First-principles data

formula	symmetry	theory	result
NbTiN2	P4/mmm	DFT-PBEsol	density of electronic states g(E) within roughly 0.2 eV on either side of the Fermi level 0.443 states/eV per atom; Fermi velocity averaged over the Fermi surface 8.018 10⁵ m/s
CaPdCoAs2	I-4m2	DFT-PBE	net magnetic moment μ 0.00 μB per atom